Calculated properties

Crystal & Space group & Theory & Result \\
\hline
C9H12N2O3 & P-1 & r2SCAN+rVV10 & N 2p electron count per atom (filled states) 3.5; N 2p-band center vs. VBM (occupied states) -4.62 eV \\
Y2NiPt3Si4 & P-4m2 & r²SCAN & Si 3p electron count per atom (filled states) 2.9; occupied Si 3p band center relative to the Fermi level -4.20 eV \\
BaIr2In8 & C2/m & r²SCAN & Ba 5p electron count per atom (filled states) 5.9; occupied Ba 5p band center relative to the Fermi level -14.15 eV; Ir 5d electron count per atom (filled states) 8.1; occupied Ir 5d band center relative to the Fermi level -2.73 eV; In 5s electron count per atom (filled states) 1.2; occupied In 5s band center relative to the Fermi level -5.66 eV \\
La3Ni2Ga2 & Pbcm & r²SCAN & Ga 4s electron count per atom (filled states) 1.2; occupied Ga 4s band center relative to the Fermi level -6.34 eV; Ga 4p electron count per atom (filled states) 2.3; occupied Ga 4p band center relative to the Fermi level -1.84 eV \\
C$_{12}$H$_{18}$N$_4$O$_2$ & C2/c & r2SCAN+rVV10 & C 2p electron count per atom (filled states) 2.8; C 2p-band center vs. VBM (occupied states) -5.26 eV; H 1s electron count per atom (filled states) 0.7; H 1s-band center vs. VBM (occupied states) -5.68 eV; O 2p electron count per atom (filled states) 4.8; O 2p-band center vs. VBM (occupied states) -3.46 eV \\
Hf5 In4 Rh2 & Pbam & r²SCAN & In 5p electron count per atom (filled states) 2.3; occupied In 5p band center relative to the Fermi level -3.20 eV \\
C3 Ga3 Mn2 V4 & C2/c & r²SCAN & V 3d electron count per atom (filled states) 3.9; occupied V 3d band center relative to the Fermi level -2.76 eV; Mn 3d electron count per atom (filled states) 5.6; occupied Mn 3d band center relative to the Fermi level -2.99 eV; Ga 4s electron count per atom (filled states) 1.2; occupied Ga 4s band center relative to the Fermi level -6.75 eV \\
Co4 Hf4 Si7 & I4/mmm & r²SCAN & Hf 5d electron count per atom (filled states) 3.3; occupied Hf 5d band center relative to the Fermi level -2.98 eV; Co 3d electron count per atom (filled states) 8.0; occupied Co 3d band center relative to the Fermi level -2.30 eV; Si 3p electron count per atom (filled states) 2.9; occupied Si 3p band center relative to the Fermi level -4.40 eV \\
ZrPd7Sb2 & I4/mmm & r²SCAN & Zr 4d electron count per atom (filled states) 2.8; occupied Zr 4d band center relative to the Fermi level -3.52 eV; Pd 4d electron count per atom (filled states) 9.3; occupied Pd 4d band center relative to the Fermi level -3.58 eV; Sb 5s electron count per atom (filled states) 1.6; occupied Sb 5s band center relative to the Fermi level -10.33 eV \\
C12H8F2OS & P-1 & r2SCAN+rVV10 & C 2p electron count per atom (filled states) 2.8; C 2p-band center vs. VBM (occupied states) -4.69 eV; H 1s electron count per atom (filled states) 0.7; H 1s-band center vs. VBM (occupied states) -5.70 eV; O 2p electron count per atom (filled states) 4.7; O 2p-band center vs. VBM (occupied states) -3.92 eV \\
In3 Mg2 Zr1 & Cmmm & r²SCAN & Zr 4d electron count per atom (filled states) 3.4; occupied Zr 4d band center relative to the Fermi level -1.70 eV; In 5s electron count per atom (filled states) 1.2; occupied In 5s band center relative to the Fermi level -5.93 eV; In 5p electron count per atom (filled states) 2.6; occupied In 5p band center relative to the Fermi level -3.02 eV \\
Cl6 Cr2 Tl1 & P2$_1$/m & r2SCAN+U+rVV10 & Tl 6s electron count per atom (filled states) 2.0; occupied Tl 6s band center relative to the Fermi level -4.78 eV; Tl 6p electron count per atom (filled states) 0.7; Cr 3d electron count per atom (filled states) 4.5; occupied Cr 3d band center relative to the Fermi level -3.44 eV; Cl 3p electron count per atom (filled states) 5.5 \\